Simulation summary

Within DFT (r2SCAN), Hf2TiVO8 (Pmmm) is found to have a lattice parameter a of 3.111 Å, a b-axis length of 6.568 Å and a unit-cell parameter c of 6.651 Å.

Within DFT (r2SCAN), a cadmium dopant on a zinc site (CdZn) in ilmenite-type zinc metasilicate (R-3, No. 148) (site fraction 1/8) is found to have a lattice parameter a of 4.768 Å, a unit-cell parameter c of 13.96 Å, a doped-site bond distance d_avg, averaged over the 3 nearest neighbours of 2.120 Å and a relative variation of the volume per atom of 2.176 %.

tetragonal WCr2PtN (P4/mmm, No. 123) was studied in DFT (PBEsol), where its lattice parameter a equals 3.856 Å and its unit-cell parameter c equals 4.005 Å.

An antimony dopant on a sulfur site (SbS) (site 1 of 2) in rhombohedral HgZn5S4Te2 (R3, No. 146) (site fraction 1/8) was studied in DFT (r2SCAN), where its lattice parameter a equals 7.071 Å, its unit-cell parameter c equals 20.10 Å, its doped-site bond distance d_avg, averaged over the 4 nearest neighbours equals 2.618 Å and its relative variation of the volume per atom equals 3.064 %.